Cs3H2F (Immm), (001) surface, 6.5 Å film
functional: r2SCAN+D3(BJ)-ATM
γ_surf: 0.3 J/m²

monoclinic CeNbO4, (010)-oriented surface, 16.8 Å thick
functional: SevenNet-l3i5 (machine-learned potential)
γ_surf: 0.9 J/m²

ScRhAs (Pnma), (001) surface, 15.0 Å film
functional: PET-MAD-S 1.6 (machine-learned potential)
γ_surf: 1.8 J/m²

Rh5Cu (C2/m), (010)-oriented surface, 3.8 Å thick
functional: r2SCAN+D3(BJ)-ATM
γ_surf: 2.7 J/m²

Y2PtAl (P4/mmm), (110)-oriented surface, 12.5 Å thick
functional: MACE-MPA-0 (machine-learned potential)
γ_surf: 1.0 J/m²

PrPd2Si2 (I4/mmm), (100)-oriented surface, 4.1 Å thick
functional: GAM
remark: not the ground state; doubtful: it includes the strain energy of another functional's geometry
γ_surf: 1.2 J/m²

Mg6PtGa2 (P-62m), (10-10) surface, 20.1 Å film
functional: HSE06
remark: doubtful: it includes the strain energy of another functional's geometry
γ_surf: 0.9 J/m²

CaMg2AsSb (P3m1), (11-20) surface, 13.5 Å film
functional: HSE06
γ_surf: 0.7 J/m²

PdTi2Ge2 (P4/mbm), (100)-oriented surface, 9.6 Å thick
functional: r2SCAN
γ_surf: 1.8 J/m²

Ir3B2 (Fdd2), (010)-oriented surface, 6.0 Å thick
functional: MACE-MPA-0 (machine-learned potential)
γ_surf: 2.6 J/m²

Co4Pd (R-3m), (10-11)-oriented surface, 6.6 Å thick
functional: r2SCAN
γ_surf: 2.2 J/m²

Au4Al (P213), (001) surface, 13.8 Å film
functional: EAM (force field)
γ_surf: 1.0 J/m²

CaPtAl (Pnma), (100)-oriented surface, 14.2 Å thick
functional: WC
remark: doubtful: it includes the strain energy of another functional's geometry
γ_surf: 1.5 J/m²

TaMo10 (C2/m), (100) surface, 11.2 Å film
functional: vdW-DF-C09
remark: doubtful: it includes the strain energy of another functional's geometry
γ_surf: 3.9 J/m²

Co4Pt2Cu (R-3m), (11-20)-oriented surface, 6.5 Å thick
functional: PBEsol
γ_surf: 2.3 J/m²

Hf4FeSi (P4/mcc), (101)-oriented surface, 6.1 Å thick
functional: LDA
remark: doubtful: it includes the strain energy of another functional's geometry
γ_surf: 2.4 J/m²